[PBEsol] GdCaSeS (#99) (remark: not the ground state): frequency of the lowest Γ-point optical mode (negative values denote imaginary frequencies) = 51.71 cm⁻¹
[MACE-MPA-0 (machine-learned potential)] Ni₂PtCo₃W₂ (#25): frequency of the lowest Γ-point optical mode (negative values denote imaginary frequencies) = 90.28 cm⁻¹
[MACE-MPA-0 (machine-learned potential)] Ni₂Ti (#227): frequency of the lowest Γ-point optical mode (negative values denote imaginary frequencies) = 49.53 cm⁻¹
[SevenNet-0 (machine-learned potential)] Nb2Co3Cu (R-3m): frequency of the lowest Γ-point optical mode (negative values denote imaginary frequencies) = 33.48 cm⁻¹
[PET-OMAD-S (machine-learned potential)] Zn2Pb2SbPAs2 (P1): frequency of the lowest Γ-point optical mode (negative values denote imaginary frequencies) = 30.77 cm⁻¹
[PET-OMat-S (machine-learned potential)] SnPbMg₂Te₄ (#10): frequency of the lowest Γ-point optical mode (negative values denote imaginary frequencies) = 30.75 cm⁻¹
[SevenNet-l3i5 (machine-learned potential)] Ag₂Mg₃P₂Se (#123): frequency of the lowest Γ-point optical mode (negative values denote imaginary frequencies) = -48.92 cm⁻¹
[MACE-MPA-0 (machine-learned potential)] Pd₆MnV (#123): frequency of the lowest Γ-point optical mode (negative values denote imaginary frequencies) = 66.20 cm⁻¹
[N12] ULi₄O₅ (#87), under biaxial strain of +0.75% in the (001) plane: frequency of the lowest Γ-point optical mode (negative values denote imaginary frequencies) = 165.7 cm⁻¹, average ε∞ = 4.205, isotropically averaged refractive index n(λ → ∞) = 2.051, birefringence Δn (ne − no) = 0.083
[PET-OMat-S (machine-learned potential)] PdNi2CuIn2 (Cmmm): frequency of the lowest Γ-point optical mode (negative values denote imaginary frequencies) = 70.26 cm⁻¹
[PET-OMat-S (machine-learned potential)] GaPd₆Ba₂As (#166): frequency of the lowest Γ-point optical mode (negative values denote imaginary frequencies) = 41.62 cm⁻¹
[PET-MAD-S 1.6 (machine-learned potential)] TiHfSi (#129): frequency of the lowest Γ-point optical mode (negative values denote imaginary frequencies) = 94.00 cm⁻¹